Computed values

MgLuCu<sub>3</sub>Ag (R3m) was studied in HSE06 hybrid DFT (remark: without LO-TO splitting), where its ω<sub>max</sub>(Γ) equals 252 cm-1.

Within MACE-MPA-0 (machine-learned potential), Sr<sub>2</sub>Y<sub>2</sub>NaAgSe<sub>6</sub> (Amm2) (remark: without LO-TO splitting) is found to have an ω<sub>max</sub>(Γ) of 252 cm-1.

Within DFT (PBEsol), Rb<sub>2</sub>CdO<sub>2</sub> (I4/mmm) (remark: without LO-TO splitting) is found to have an ω<sub>max</sub>(Γ) of 630 cm-1.

KICl2 (P63/mmc) was studied in HSE06 hybrid DFT (remark: without LO-TO splitting), where its ω<sub>max</sub>(Γ) equals 285 cm-1.

Co4Zn (I4/m) was studied in PET-OMat-S (machine-learned potential) (remark: without LO-TO splitting), where its ω<sub>max</sub>(Γ) equals 251 cm-1.

Ba<sub>2</sub>LuPO<sub>6</sub> (Fm-3m) was studied in r2SCAN meta-GGA (remark: without LO-TO splitting), where its ω<sub>max</sub>(Γ) equals 755 cm-1.

Within DFT (PBEsol), Mg<sub>3</sub>Sc<sub>4</sub>Ru (P4/mmm) (remark: without LO-TO splitting) is found to have an ω<sub>max</sub>(Γ) of 299 cm-1.

double perovskite Sr<sub>2</sub>AlTaO<sub>6</sub> (Fm-3m) (uniaxial strain ∥ [001]: +2.4%, transverse dimensions constant) was studied in PET-OMat-S (machine-learned potential) (remark: without LO-TO splitting), where its ω<sub>max</sub>(Γ) equals 811 cm-1.